Computed values

* MgCu₂O₃(010) surface (Pmmn), film thickness 4.7 Å: GGA-PBEsol surface energy γ 1.47 J/m2
* VMnS₄ (P1̄): r2SCAN meta-GGA net magnetic moment μ 0.67 Bohr magnetons per atom
* low-temperature orthorhombic NaCN (Pmmn), (001) surface, 9.7 Å film: HSE06 hybrid DFT conduction band minimum below the vacuum level 2.00 eV
* In₂NAs (P1): r2SCAN meta-GGA cell length a 3.865 Å, unit cell dimension b 6.380 Å, c lattice constant 10.49 Å
* HfRhCuAl (F-43m), (110) surface, 6.6 Å film: GGA-PBEsol surface energy γ 1.81 J/m2
* W₃SeS₄Te (Cm): HSE06+D3 mass density 8.280 g/cc, mean nearest-neighbour (NN) spacing 2.439 Å, cell length a 5.569 Å, unit cell dimension b 9.651 Å, c lattice constant 6.914 Å, cell angle beta (conventional cell) 106.9 °
* Ti₂TaZn₆(101̄0) surface (P6/mmm), film thickness 12.6 Å: GGA-PBEsol surface energy γ 1.80 J/m2
* V₄Co₄Ni (I4/mmm): PET-OMat-S (machine-learned potential) single-crystal elastic constant C44 120.3 GPa, maximum zone-centre vibrational frequency of the computational cell 318.0 cm^-1, mixing energy relative to V₄Co₅ and V₄Ni₅ in the I4/mmm structure 6.006 meV atom⁻¹, Voigt-Reuss-Hill Poisson ratio ν_VRH 0.341, isotropic aggregate VP 6.261 km/s, aggregate shear-wave velocity VS 3.075 km/s